{"compound": "orthorhombic NiSr3Zn2", "space_group": "Pnma", "method": "DFT-r2SCAN", "volumetric mass density [g/cc]": 4.25, "E_hull (compound itself excluded from the hull) [meV atom⁻¹]": 28, "cohesive energy [eV/atom]": 2.30, "total DOS at the Fermi energy [per eV per atom]": 0.54}
{"compound": "monoclinic C6HfNb5", "space_group": "C2/m", "method": "DFT-PBEsol", "volumetric mass density [g/cc]": 8.84, "E_hull (compound itself excluded from the hull) [meV atom⁻¹]": 8, "total DOS at the Fermi energy [per eV per atom]": 0.35}
{"compound": "rhombohedral Bi3InTe6", "space_group": "R3m", "method": "r2SCAN+rVV10", "volumetric mass density [g/cc]": 7.35, "E_hull (compound itself excluded from the hull) [meV atom⁻¹]": 13, "cohesive energy [eV/atom]": 2.83}
{"compound": "trigonal Ag2PtTm3", "space_group": "P-3m1", "method": "r2SCAN+rVV10", "volumetric mass density [g/cc]": 12.01, "E_hull (compound itself excluded from the hull) [meV atom⁻¹]": -5, "total DOS at the Fermi energy [per eV per atom]": 0.41}
{"compound": "3R-tantalum(IV) selenide", "method": "r2SCAN+rVV10", "volumetric mass density [g/cc]": 8.38, "E_hull (compound itself excluded from the hull) [meV atom⁻¹]": -74, "cohesive energy [eV/atom]": 5.48, "observed": "density 8.6 g/cm³ (3R)"}
{"compound": "B3 magnesium selenide", "method": "r2SCAN+rVV10", "volumetric mass density [g/cc]": 3.29, "E_hull (compound itself excluded from the hull) [meV atom⁻¹]": 24, "cohesive energy [eV/atom]": 3.71, "observed": "MgSe (phase not stated): density 4.21 g/cm³, cohesive energy 662 kJ/mol (heats of formation)"}
{"compound": "CuAl2-type iron digermanide", "method": "revTPSS", "volumetric mass density [g/cc]": 8.11, "total DOS at the Fermi energy [per eV per atom]": 0.26, "observed": "density 7.7 g/cm³ (tetragonal)"}
{"compound": "monoclinic Cr3Nb5Se20", "space_group": "Pm", "method": "r2SCAN+rVV10", "volumetric mass density [g/cc]": 5.93, "E_hull (compound itself excluded from the hull) [meV atom⁻¹]": 11, "cohesive energy [eV/atom]": 4.33, "total DOS at the Fermi energy [per eV per atom]": 0.20}
{"compound": "hexagonal Fe2Si3Tc3", "space_group": "P63/mcm", "method": "DFT-r2SCAN", "volumetric mass density [g/cc]": 8.24, "E_hull (compound itself excluded from the hull) [meV atom⁻¹]": -64, "cohesive energy [eV/atom]": 5.72, "total DOS at the Fermi energy [per eV per atom]": 0.52}
{"compound": "monoclinic AgHg2InSe4", "space_group": "Cm", "method": "r2SCAN+rVV10", "volumetric mass density [g/cc]": 6.93, "E_hull (compound itself excluded from the hull) [meV atom⁻¹]": 29, "cohesive energy [eV/atom]": 2.61, "total DOS at the Fermi energy [per eV per atom]": 0.01}
{"compound": "Ru3Ir5", "space_group": "I-4m2", "method": "DFT-r2SCAN", "volumetric mass density [g/cc]": 18.85, "E_hull (compound itself excluded from the hull) [meV atom⁻¹]": -1, "cohesive energy [eV/atom]": 6.84, "total DOS at the Fermi energy [per eV per atom]": 0.82}
{"compound": "Y2Rh2Si", "space_group": "Immm", "method": "DFT-r2SCAN", "volumetric mass density [g/cc]": 7.01, "E_hull (compound itself excluded from the hull) [meV atom⁻¹]": 62, "cohesive energy [eV/atom]": 5.73, "total DOS at the Fermi energy [per eV per atom]": 0.68}
{"compound": "rhombohedral thorium nitride iodide", "space_group": "R-3m", "method": "r2SCAN+D4", "volumetric mass density [g/cc]": 7.77, "E_hull (compound itself excluded from the hull) [meV atom⁻¹]": 97}
{"compound": "tetragonal Mo8Ti", "space_group": "I4/mmm", "method": "DFT-r2SCAN", "volumetric mass density [g/cc]": 9.62, "E_hull (compound itself excluded from the hull) [meV atom⁻¹]": -1, "cohesive energy [eV/atom]": 5.61, "total DOS at the Fermi energy [per eV per atom]": 0.49}
{"compound": "hexagonal Hg11Tl", "space_group": "P6/mmm", "method": "r2SCAN+rVV10", "volumetric mass density [g/cc]": 13.30, "E_hull (compound itself excluded from the hull) [meV atom⁻¹]": 15, "cohesive energy [eV/atom]": 0.88, "total DOS at the Fermi energy [per eV per atom]": 0.25}
{"compound": "rhombohedral ordered LiTa0.125Nb0.875O3", "space_group": "R3", "method": "DFT-r2SCAN", "volumetric mass density [g/cc]": 4.73, "E_hull (compound itself excluded from the hull) [meV atom⁻¹]": 34, "cohesive energy [eV/atom]": 6.13}
{"compound": "AgZn2GaSe4", "space_group": "I-42m", "method": "r2SCAN+rVV10", "volumetric mass density [g/cc]": 5.52, "E_hull (compound itself excluded from the hull) [meV atom⁻¹]": 9, "cohesive energy [eV/atom]": 3.20}
{"compound": "monoclinic ordered K0.5Na1.5Al2Se3", "space_group": "C2/m", "method": "r2SCAN+rVV10", "volumetric mass density [g/cc]": 3.31, "E_hull (compound itself excluded from the hull) [meV atom⁻¹]": 14, "cohesive energy [eV/atom]": 3.67}
{"compound": "MoP", "space_group": "P-6m2", "method": "DFT-r2SCAN", "volumetric mass density [g/cc]": 7.31, "cohesive energy [eV/atom]": 5.21, "total DOS at the Fermi energy [per eV per atom]": 0.369, "observed": "density 7.34 g/cm³"}
{"compound": "orthorhombic O3RhY", "space_group": "Pnma", "method": "r2SCAN+rVV10", "volumetric mass density [g/cc]": 7.05, "E_hull (compound itself excluded from the hull) [meV atom⁻¹]": -54, "cohesive energy [eV/atom]": 6.24}
{"compound": "SrNi2BiSb", "space_group": "P21/m", "method": "DFT-r2SCAN", "volumetric mass density [g/cc]": 8.22, "E_hull (compound itself excluded from the hull) [meV atom⁻¹]": 60, "cohesive energy [eV/atom]": 3.64, "total DOS at the Fermi energy [per eV per atom]": 0.55}
{"compound": "tetragonal CdNi2O4", "space_group": "I41/amd", "method": "r2SCAN+U+rVV10", "volumetric mass density [g/cc]": 6.42, "E_hull (compound itself excluded from the hull) [meV atom⁻¹]": 38}
{"compound": "orthorhombic Cu2Y", "space_group": "Imma", "method": "DFT-r2SCAN", "volumetric mass density [g/cc]": 6.77, "E_hull (compound itself excluded from the hull) [meV atom⁻¹]": -17, "cohesive energy [eV/atom]": 4.22, "total DOS at the Fermi energy [per eV per atom]": 0.60}
{"compound": "tetragonal ordered Mg0.5Hg0.25Cd0.25S", "space_group": "P-4m2", "method": "r2SCAN+rVV10", "volumetric mass density [g/cc]": 4.27, "E_hull (compound itself excluded from the hull) [meV atom⁻¹]": 44, "cohesive energy [eV/atom]": 3.31}
{"compound": "rhombohedral PTe2Zr2", "space_group": "R-3m", "method": "r2SCAN+D4", "volumetric mass density [g/cc]": 6.12, "E_hull (compound itself excluded from the hull) [meV atom⁻¹]": -22, "total DOS at the Fermi energy [per eV per atom]": 0.33}
{"compound": "rhombohedral SSbSc2", "space_group": "R-3m", "method": "DFT-r2SCAN", "volumetric mass density [g/cc]": 4.75, "E_hull (compound itself excluded from the hull) [meV atom⁻¹]": 75, "cohesive energy [eV/atom]": 4.94, "total DOS at the Fermi energy [per eV per atom]": 0.47}
{"compound": "NbMo4Si3", "space_group": "I4/mcm", "method": "DFT-r2SCAN", "volumetric mass density [g/cc]": 8.01, "E_hull (compound itself excluded from the hull) [meV atom⁻¹]": 50, "cohesive energy [eV/atom]": 5.79, "total DOS at the Fermi energy [per eV per atom]": 0.58}
{"compound": "rhombohedral Cr3FeO8Zn2", "space_group": "R-3m", "method": "DFT-r2SCAN", "volumetric mass density [g/cc]": 5.39, "E_hull (compound itself excluded from the hull) [meV atom⁻¹]": 7, "cohesive energy [eV/atom]": 5.03}
{"compound": "Mg4NiRh3", "space_group": "R-3m", "method": "DFT-r2SCAN", "volumetric mass density [g/cc]": 6.66, "E_hull (compound itself excluded from the hull) [meV atom⁻¹]": 9, "cohesive energy [eV/atom]": 3.87, "total DOS at the Fermi energy [per eV per atom]": 0.45}
{"compound": "triclinic Hf7MoO16", "space_group": "P1", "method": "r2SCAN0", "volumetric mass density [g/cc]": 9.81, "E_hull (compound itself excluded from the hull) [meV atom⁻¹]": 9}
{"compound": "BaSr23Ni24O72", "space_group": "Cm", "method": "r2SCAN+U", "volumetric mass density [g/cc]": 5.39, "E_hull (compound itself excluded from the hull) [meV atom⁻¹]": 2}
{"compound": "alpha-titanium(II) oxide", "space_group": "C2/m", "method": "DFT-r2SCAN", "volumetric mass density [g/cc]": 4.95, "E_hull (compound itself excluded from the hull) [meV atom⁻¹]": 55, "cohesive energy [eV/atom]": 6.51, "total DOS at the Fermi energy [per eV per atom]": 0.12, "observed": "density 4.93 g/cm³ (α, monoclinic, theoretical density); TiO (cubic, Fm-3m): cohesive energy 6.42 eV per atom (atomization enthalpy at 298 K, thermochemical cycle)"}